Calculated properties

gas-phase fragmentation reaction [RuI₂(CO)₂]⁺ → [CO]⁺ + RuI₂(CO) / ωB97M-V//ωB97X-D3(BJ) (remark: not checked against measurements) / reaction energy for dissociation at 0 K 7.23 eV
initially bare Al(100), after adsorbing 9.4 O per nm², removal of one surface atom as Al(g), 1.27 nm² cell / rev-vdW-DF2//r2SCAN+rVV10 (remark: not checked against measurements; a rebuilt layer, which a real surface needn't reach; an upper bound) / lowest-energy removal cost among the sites examined, any ligands taken off the surface 4.59 eV
reaction NO* → N* + O* on Si-terminated ZrSi2(021) (axes c < a < b) / r2SCAN+rVV10//rev-vdW-DF2 (remark: not checked against measurements; the surface itself rearranges) / ΔE of reaction with adsorbates at infinite separation -3.33 eV
gaseous IO2, name: iodine dioxide / binary-encounter-Bethe (BEB) theory on Hartree-Fock orbitals with an ωB97M-V threshold (remark: not checked against measurements; its ionization threshold is unsure) / electron-impact ionisation rate coefficient for Maxwellian electrons at kT = 2 eV 9.1e-17 m³/s / electron-impact ionisation rate coefficient for Maxwellian electrons at kT = 3 eV 8.7e-16 m³/s / electron-impact ionisation rate coefficient for Maxwellian electrons at kT = 5 eV 6.6e-15 m³/s / electron-impact ionisation rate coefficient for Maxwellian electrons at kT = 10 eV 3.9e-14 m³/s
gaseous MnI, name: manganese monoiodide / ωB97M-V without VV10//ωB97X-D3(BJ) / total dipole moment 2.87 D
TiSi in Pnma, interstitial fluorine (Fᵢ) diffusion, ∥ [010] (fastest axis), P_HF = P_H₂ = 1 bar, dilute behavior assumed, formation of compound phases excluded / r2SCAN + harmonic transition-state theory (remark: not checked against measurements) / log10 P (permeability in atoms/m/s, T = 100 °C) -23.1 / log10 P (permeability in atoms/m/s, T = 400 °C) -5.0 / log10 P (permeability in atoms/m/s, T = 800 °C) 3.4
gas-phase ion-pair production with cation rearrangement (e⁻ + C₂H₅I → CH₂ICH₂⁺ + H⁻ + e⁻), parent molecule: iodoethane / r2SCAN-D4//ωB97X-D3(BJ) (remark: not checked against measurements) / thermochemical threshold at 0 K 10.65 eV
gaseous Co(tmeda), name: (tetramethylethylenediamine)cobalt / PBE0-D3(BJ)//ωB97X-D3(BJ) (remark: not checked against measurements; a ground state's spin is unsure; not a one-electron transition, so may not be a spectrum's first strong band) / vertical ionization potential 4.58 eV
interstitial H near the interface of Si3N4 on the polar faces of GaN, 1.8 Å into the amorphous Si3N4 from interface 2, the N face, (000-1), of GaN against Si3N4, bonded to 1 N at charge +1, bonded to 1 Si at charge -1 / r2SCAN meta-GGA (remark: one site in one model; one charge is only metastable; the H stays a proton, with its electrons on the stack's own atoms; the same calculation in HSE06 missed its lab check) / +1/0 CTL relative to the GaN VBM 3.19 eV
substitutional F on the O site in amorphous In-Zn-O (In:Zn = 1:2), on a fourfold O site with Zn (1.96, 2.03 Å) and In (2.06, 2.46 Å) neighbors in the pristine host, Fermi energy at the conduction band edge, with respect to ½F₂ and ½O₂ / r2SCAN meta-GGA (remark: a learned potential made the glass; not checked against measurements; one site in one model; in a larger cell the conduction band may take its electrons) / E_form, charge state -1 0.26 eV
bare Cu(111), ordered monolayer of the thiol C11H22S (R-SH → RS* + ½ H2, R = undec-10-enyl), 3.64 molecules per nm², 1 per cell / optB88-vdW on rev-vdW-DF2 geometries (remark: this kind of calculation missed its lab check; without the metal adatoms that real thiolates bind; such changes were mostly too negative; noisy by about 0.05 eV) / work function change upon coating -0.79 eV
cubic zinc-blende Ga₀.₇₅Sc₀.₂₅N with 8.33% of the cations substituted by Y, 0 GPa, Ga₃₂Sc₁₂Y₄N₄₈ quasirandom supercell, single configuration / DFT-LDA (remark: not checked against measurements) / lattice constant a 4.602 Å
F on O's site in amorphous In2O3, at an O site originally bonded to In at 2.12 Å, In at 2.15 Å, In at 2.17 Å, In at 2.47 Å, Fermi level at the conduction band minimum, against ½F2 and ½O2 / HSE06 (relaxed in HSE06) (remark: a learned potential made the glass; not checked against measurements; one site in one model) / E_form, charge state +1 -1.59 eV
a single Ru adatom on W(110) with Ge in a quarter of its top layer / transition-state theory on RPBE with r2SCAN+rVV10's prefactor (remark: not checked against measurements; the added element's arrangement is assumed) / jump rate per path along the easiest diffusion direction at 25 °C 0.051 s⁻¹ / jump rate per path along the easiest diffusion direction at 100 °C 28 s⁻¹ / jump rate per path along the easiest diffusion direction at 250 °C 36000 s⁻¹ / jump rate per path along the easiest diffusion direction at 400 °C 1.9e+06 s⁻¹
Br-passivated 2×1 Si(100) surface with each dimer atom capped by a single Br, one impact of a neutral 25 eV H atom, incident along the normal, on a line that passes 0.93 Å from Br 2.1 Å above the top and 0.70 Å from Si at the top, slab at 0 K, at the moment of the greatest force on the projectile / r2SCAN meta-GGA (remark: not checked against measurements; one trajectory, not a mean) / P.E. w.r.t. the resting slab and a non-interacting projectile 4.39 eV
[As(C₃H₂O₄)(OH)₄]− in water, trigonal bipyramidal, singlet, ligand bound by 1 carboxyl O; ligand, in any protonation state: malonate / B3LYP-D4/C-PCM with no outer waters / arsenic–carboxyl oxygen bond length 1.975 Å / smallest As–O bond length to a hydroxido ligand 1.733 Å / max. arsenic–hydroxide bond length r(As–OH) 1.793 Å
D022 Al3Ti(112) with one adsorbed N atom per cell, surface cell area 110 Å² / r2SCAN meta-GGA (remark: not checked against measurements) / k∥-conserving fraction of electron reflection 0.58 / electron interband reflection coefficient 0.31
aqueous cleavage of the Si-O bond of Si(OH)3-OPO(OH)2 (a cluster model of phosphosilicate glass) by HF with H3O⁺, associative reaction path, 1 M etchant as a preformed complex, 3 added explicit waters / r2SCAN-D4/SMD//B3LYP-D4 (remark: this method missed its lab check) / free energy of activation ΔG_act (25 °C, max. rise from reactants or any prior minimum) 29.8 kJ mol⁻¹ / log10 of the reaction rate per bond in 1/s from the Eyring equation at 25 °C with the preassociated etchant complex at 1 M 7.6
hcp Ru(0001) / Pnma Rh2Si(010) junction, stacking from bottom to top, 12:2 coincidence cell, strain ≤ 2.4%, close-packed rows rotated by 3° from one crystal to the next / DFT (PBEsol) (remark: the same calculation in r2SCAN missed its lab check; an idealized interface) / W_adh, Rh₂Si on Ru 4.45 J/m2
rupture of the Ga–O linkage in [Ga(OH)₃-OSi(OH)₃]⁻, a cluster model of gallium silicate, on reaction with HF₂⁻ under aqueous conditions, +3 explicit H₂O, c(etchant) = 1 mol/L, metal first coordinates the entering group, alternative to the most favorable path found / r2SCAN-D4/SMD//B3LYP-D4 (remark: this method missed its lab check; continuum solvation is poor at so high a charge; the metal has fewer neighbors than in many solids, so may react far more easily than its film; the metal may hold too few waters; ωB97M-V's barriers on metals are below measured ones; forms with a further bridge, which can be much lower, were left out) / free energy of activation ΔG_act (25 °C, max. rise from reactants or any prior minimum) 34.6 kJ mol⁻¹
BAs in F4̄3m, stretched along [100], otherwise unconstrained / DFT (PBEsol) / true stress σ at a tensile strain of 30% 50.8 GPa / true stress σ at a tensile strain of 32.5% 50.8 GPa / true stress σ at a tensile strain of 35% 49.8 GPa / true stress σ at a tensile strain of 37.5% 48.2 GPa
gas-phase ion-pair formation e⁻ + HCl → Cl⁻ + H⁺ + e⁻ / B2GP-PLYP-D3(BJ)//ωB97X-D3(BJ) (remark: not checked against measurements) / thermochemical threshold at 0 K 14.32 eV
amorphous-phase MgAl₂O₄, reaction Al-O + H2O → Al-OH + H-O of one molecule with one Al-O bond, at one 1.84 Å bond of the attacked AlO5 unit, selected for low transition-state energy, the leaving O bound to 2 Al and 1 Mg at 94° and 141° from the bond / PBE0-D3(BJ) on r2SCAN+rVV10 geometries (remark: a learned potential made the glass) / calculated zone-centre energy gap of the cell prior to the molecule's arrival 6.06 eV / calculated reactant-state energy gap of the cell at the Gamma point (molecule alongside) 5.91 eV / calculated band gap E_g of the simulation cell (Γ point, product) 5.85 eV
gaseous [B(OMe)3]2 / PBE0-D3(BJ) / permanent dipole moment 0.00 D / ε_HOMO -8.06 eV / calculated ε_LUMO − ε_HOMO 7.94 eV / zero-point vibrational correction 704.1 kJ mol⁻¹ / standard entropy S° at 298 K 601 J/(mol K) / strongest IR band position (harmonic) 1406 1/cm